Simulation summary

DFT (r2SCAN) run on HfTiSn [P-62m, no. 189] finished: N(EF) with SOC = 0.52 per eV per atom
DFT (r2SCAN) run on Hf2CuGa [Amm2] finished: N(EF) with SOC = 0.76 per eV per atom
r2SCAN+rVV10 run on K3Cu2HgCl9 [C2/m, no. 12] finished: N(EF) with SOC = 0.16 per eV per atom
DFT (r2SCAN) run on Y2Ni4PtAs3 [P-4m2] finished: N(EF) with SOC = 0.66 per eV per atom
DFT (r2SCAN) run on CaAuZn3 [I4mm, no. 107] finished: N(EF) with SOC = 0.43 per eV per atom
DFT (r2SCAN) run on Y3Pt3Zn [Cmcm, no. 63] finished: N(EF) with SOC = 0.58 per eV per atom, cohesive energy with SOC = 5.31 eV atom⁻¹
DFT (r2SCAN) run on Sc6As2P3Te [C2/m, no. 12] finished: N(EF) with SOC = 0.19 per eV per atom
DFT (r2SCAN) run on Hf6IrTe2 [P-62m, no. 189] finished: N(EF) with SOC = 0.54 per eV per atom
DFT (r2SCAN) run on Ba3Au4In2Ga2 [P-3m1, no. 164] finished: N(EF) with SOC = 0.53 per eV per atom
DFT (r2SCAN) run on LaRh2Sn2 [P4/nmm, no. 129] finished: N(EF) with SOC = 0.63 per eV per atom
DFT (r2SCAN) run on Fe3IrPt6 [P2_1/m, no. 11] finished: N(EF) with SOC = 0.73 per eV per atom, cohesive energy with SOC = 5.29 eV atom⁻¹
DFT (r2SCAN) run on Yb4MgPd [F-43m, no. 216] finished: N(EF) with SOC = 2.75 per eV per atom
r2SCAN+rVV10 run on Tl3AgAu2Cl9 [P-3m1, no. 164] finished: N(EF) with SOC = 0.14 per eV per atom
DFT (r2SCAN) run on Rb2Ni2PuS4 [C2/m, no. 12] finished: N(EF) with SOC = 0.47 per eV per atom
DFT (r2SCAN) run on CrPt5As [P4/mmm, no. 123] finished: N(EF) with SOC = 0.77 per eV per atom
r2SCAN+rVV10 run on FeVTe4 [C2/m, no. 12] finished: N(EF) with SOC = 0.51 per eV per atom
DFT (r2SCAN) run on Dy2Ir3Ge5 [Ibam, no. 72] finished: N(EF) with SOC = 0.33 per eV per atom
DFT (r2SCAN) run on HfTi2NiRh2Al3 [Amm2, no. 38] finished: N(EF) with SOC = 0.22 per eV per atom, cohesive energy with SOC = 5.35 eV atom⁻¹
DFT (r2SCAN) run on Y2Pt9Sb [P4/mmm] finished: N(EF) with SOC = 0.44 per eV per atom
DFT (r2SCAN) run on Ta3NbIn2C2 [P3m1] finished: N(EF) with SOC = 0.43 per eV per atom
DFT (r2SCAN) run on LaRh3Sn2 [Imma, no. 74] finished: N(EF) with SOC = 0.18 per eV per atom
DFT (r2SCAN) run on AgBiSn2S4 [P2/m] finished: N(EF) with SOC = 0.09 per eV per atom
DFT (r2SCAN) run on HfZr2Pt [Imm2, no. 44] finished: N(EF) with SOC = 1.02 per eV per atom, cohesive energy with SOC = 6.10 eV atom⁻¹
DFT (r2SCAN) run on Sc3HfZn2 [P4/mmm, no. 123] finished: N(EF) with SOC = 0.86 per eV per atom, cohesive energy with SOC = 3.74 eV atom⁻¹